Q: What does SCAN+rVV10 give for RbIn2TlSe4 (P-6m2) (-2% biaxial strain in the (10-10) plane)?
A: The theoretical E_g (direct) is 1.363 eV.

Task: estimate the WC result for YScAl2N4 (P2/m).
Answer: reciprocal of the direction-averaged inverse hole effective mass 0.452 m₀

Task: estimate the WC result for ordered Mg0.5Zn0.5Rh (Fm-3m) (at the lattice parameters of MgRh2Si).
Answer: DOS within ~0.2 eV of E_F 0.743 states/eV per atom and mean carrier speed at the Fermi energy 4.944 10⁵ m/s

Q: What does DFT (PBEsol) give for ordered Sc0.75Al0.25N (Pm-3m) (under 2 GPa)?
A: The lowest Γ-point phonon frequency excluding acoustic modes (imaginary reported as negative) is 56.71 cm^-1.

Q: What does r2SCAN+rVV10 give for ZrPtS2Se2 (Pm)?
A: The cell volume per atom is 22.0 Å3/atom.

Task: estimate the DFT (PBEsol) result for ZrTe4 (P4/mcc).
Answer: DOS within ~0.2 eV of E_F 0.312 states/eV per atom, Voigt–Reuss–Hill shear modulus 24.15 GPa, VRH-averaged elastic modulus E 57.48 GPa, elastic tensor component C11 80.28 GPa, elastic tensor component C12 15.69 GPa and elastic tensor component C13 11.73 GPa

Task: estimate the N12-SX result for Hf2CuGa (Fm-3m).
Answer: DOS within ~0.2 eV of E_F 0.211 states/eV per atom

Q: What does HISS give for FePtNi10 (C2/m) (-1.6% strain applied along the [010] axis)?
A: The cell volume per atom is 11.7 Å3/atom.

Q: What does BLYP give for Mg2HgPb (Fm-3m)?
A: The ΔE_f is -0.12 eV atom⁻¹.

Task: estimate the WC result for Ba2Mg2P2O (I4/mmm) (remark: doubtful: it includes the strain energy of another functional's geometry).
Answer: ΔE_f -1.45 eV atom⁻¹

Q: What does hybrid DFT (HSE06) give for Co2Cu2Al (I4/mmm)?
A: The theoretical energy band gap is 0.00 eV.

Task: estimate the DFT (r2SCAN) result for Ba2SrAl2As4 (C2/m).
Answer: reciprocal of the direction-averaged inverse hole effective mass 0.594 m₀

Task: estimate the PET-OMat-S (machine-learned potential) result for Ca4Cd4SiGe3 (I4mm).
Answer: cell volume per atom 24.2 Å3/atom

Task: estimate the hybrid DFT (HSE06) result for ordered K0.5Na0.5MgBi (P4mm).
Answer: elastic tensor component C13 13.03 GPa, elastic tensor component C33 26.46 GPa, elastic tensor component C44 8.93 GPa, Poisson's ratio (Hill) 0.261, v_L (polycrystal) 2.868 km/s and polycrystalline shear wave velocity 1.632 km/s

Q: What does DFT (r2SCAN) give for PbHg2ZnTeS3 (Pmm2)?
A: The ΔE_f is -0.41 eV atom⁻¹.

Q: What does DFT (r2SCAN) give for Sc4CuRuAg4 (Cmmm)?
A: The DOS within ~0.4 eV of E_F is 0.537 states/eV per atom, the Voigt–Reuss–Hill shear modulus is 37.49 GPa, the VRH-averaged elastic modulus E is 100.7 GPa, the highest Γ-point phonon frequency of the simulation cell is 256.0 cm^-1, the Poisson's ratio (Hill) is 0.343 and the v_L (polycrystal) is 4.661 km/s.